First-principles data

Formula & Space group & System & Theory & Remark & Result \\
\hline
quartz (silica) & No. 154 & Sn$_\text{Si}$, charge 0, atom: O with 1 Si at 1.61 Å and 1 Sn at 1.91 Å, 1.9 Å from the defect & HSE06 ΔSCF on r²SCAN geometries & such values missed their lab check & O 1s BE shift vs. pristine crystal -0.52 eV \\
HfO$_{2}$($\bar{1}$11) (monoclinic, hydroxylated, 2.3 terminal OH nm⁻² + 2.3 bridging OH nm⁻²) & - & C atom (in C6H17HfN2; bonded to 3 H and C; one of 2 alike) of the adsorbed product of the step O-Hf(NEtMe)3* → O-HfH(NEtMe)2* + MeN=CHMe (earlier: Hf(NEtMe)4 binds at O-H and loses NEtMe as HNEtMe), coverage 0.76 per nm² & PBEsol ΔSCF on r²SCAN+rVV10 geometries & not checked against measurements; the product may have lower forms & shift in C 1s binding energy from that of C bonded to 3 H and another C in tetrakis(ethylmethylamino)hafnium vapour -0.14 eV \\